Calculated properties

At the RPBE on r2SCAN geometries level, the recoil ejection of F from the surface of initially clean Al(111) with 1.2 F atoms added per nm² (outermost F coordinated to 1 Al of the surface, kicked straight out along the normal, lateral cell area 0.83 nm², 0 K) (remark: the same calculation in r2SCAN missed its lab check on differences between elements' cohesive energies) shows an energy required to fully detach neutral F without re-optimisation of any atomic positions of 5.02 eV.
According to PBEsol on r2SCAN geometries, the recoil ejection of H from the surface of initially clean Cu(111) with 27.3 H atoms added per nm² (PKA: outermost H with 3 H–Cu bonds to the surface, direction: outward normal, cell: 0.66 nm², temperature: 0 K) (remark: the same calculation in r2SCAN missed its lab check on differences between elements' cohesive energies) has an energy required to fully detach neutral H without re-optimisation of any atomic positions of 2.61 eV.